RPBE//r²SCAN+rVV10 run on 2×1 reconstruction of the clean Si(001) surface, reaction SiH2Cl2(g) → SiHCl2* + H* (dissociative adsorption) at facing atoms of two dimer rows (bare Si and bare Si), surface cell area 2.36 nm² (remark: not checked against measurements) finished: pre-reaction adsorption energy, negative when bound = 0.42 eV